Computed values

compound & space group & case & method & remark & result & measured \\
\hline
LaIrCoO6 & P312, trigonal & - & HSE06 & doubtful: it includes the strain energy of another functional's geometry & energy of formation -1.63 eV per atom & - \\
InGa2AlO6 & R-3, rhombohedral & O_i⁰, 40-atom cell, from the pure elements & MACE-MPA-0+D3(BJ) (machine-learned potential) & doubtful: the cells may differ in a second way, such as a distortion that only some of them made, so their differences needn't come from the stated change & defect formation energy 1.33 eV & - \\
Hf3S5Te & P3m1, trigonal & Sb_Te, 1 in 4 & rVV10 & - & density of states within about 0.4 eV of the Fermi level 0.231 states/eV per atom & - \\
(010)-oriented CsAsH surface & C2/m, monoclinic & 11.3 Å film & PBEsol & - & electron affinity 1.73 eV & - \\
CeRhIn5 & P4/mmm, tetragonal & Au_Rh, 1 in 4 & PBEsol & doubtful & net spin moment of the cell 2.642 μB & - \\
Ti3Fe2Ru4Si3 & Imm2, orthorhombic & - & rev-vdW-DF2 & - & energy of mixing from TiFe2Si and TiRu2Si in the Fm-3m structure 30.54 meV/atom & - \\
(10-10)-oriented LaNiIn surface & P-62m, hexagonal & 6.4 Å film & HSE06 & - & work function 2.57 eV & - \\
A15 V3Au & Pm-3n, cubic & Mo_Au, 1 in 8 & MS1 & - & density of states within about 0.4 eV of the Fermi level 1.192 states/eV per atom & - \\
ScMnCo2C & P2/m, monoclinic & Rh_Co, 1 in 12 & PBEsol & - & lattice constant a 3.833 Å; lattice constant b 3.780 Å; lattice constant c 3.815 Å; mean distance from the doped site to its 2 nearest neighbours 2.025 Å; change in volume per atom 1.450 % & - \\
Ag6ZnGa & P4/mmm, tetragonal & Zn_i⁰, 32-atom cell & r2SCAN+D4 & - & density of states within about 0.4 eV of the Fermi level 0.267 states/eV per atom & - \\
Pd3PtCu4 & Im-3m & - & LDA & doubtful: it includes the strain energy of another functional's geometry & energy of mixing from PdCu and PtCu in the Pm-3m structure -8.417 meV/atom & - \\
HfSn2S3Se3 & R3, rhombohedral & two-dimensional (2D) nanosheet, 1 layer & rVV10 & - & energy of formation -0.61 eV per atom & - \\
NbPdTe2 & P21/c, monoclinic & two-dimensional (2D) nanosheet, 2 layers & rVV10 & - & cleavage energy 0.51 J/m² & - \\
Cu4MnTe4 & I-42m, tetragonal & - & BEEF-vdW & - & density of states within about 0.2 eV of the Fermi level 0.404 states/eV per atom; spin polarisation near the Fermi level 42.59 %; largest spin moment on one atom 3.524 μB & - \\
NiSb2 & Pa-3, cubic & - & PBEsol & - & energy of formation -0.21 eV per atom & NiSb2 (ε, Pnnm): formation enthalpy -74.1 kJ/mol \\
NaAg3HfS4 & P-43m & Hg substituting for Na, 1 in 4 & PBEsol & - & net spin moment of the cell 0.988 μB; largest spin moment on one atom 0.298 μB & - \\
(11-20)-oriented TlSbTeO6 surface & P312, trigonal & 5.3 Å film & HISS & - & ionization potential 7.75 eV & - \\
RhNi4Cu15 & P4/mmm, tetragonal & - & PBEsol & - & density of states within about 0.4 eV of the Fermi level 0.752 states/eV per atom; shear modulus (Hill average) 57.96 GPa; Young's modulus (Hill average) 157.5 GPa; elastic constant C11 221.0 GPa; elastic constant C12 172.0 GPa; elastic constant C13 166.9 GPa & - \\
AuCu2In4 & C2/m, monoclinic & - & PBEsol & - & volume 20.2 Å³ per atom & - \\
Na2NiO2 & Immm, orthorhombic & Al_Ni, under -0.5% of biaxial strain in the (100) plane (on the ordered crystal's own axes), 25% Al & PBEsol & - & net spin moment of the cell 1 μB; largest spin moment on one atom 0.611 μB & - \\
As2O3 & - & Si substituting for As (site 2 of 2) in a sheet, 1 in 8 & LDA & doubtful & electron affinity 3.64 eV & - \\
Nb2VCN2 & Pm, monoclinic & B_C (site 1 of 2), 1 in 4 & r2SCAN & - & substitution energy 1.46 eV & - \\
(101)-oriented TaWSi4 surface & P4/mmm, tetragonal & 12.0 Å film & SOGGA & - & density of states within about 0.2 eV of the Fermi level 0.431 states/eV per atom & - \\
Sn4Ge11Si & P3m1, trigonal & - & HSE06 & - & density of states within about 0.4 eV of the Fermi level 0.078 states/eV per atom & - \\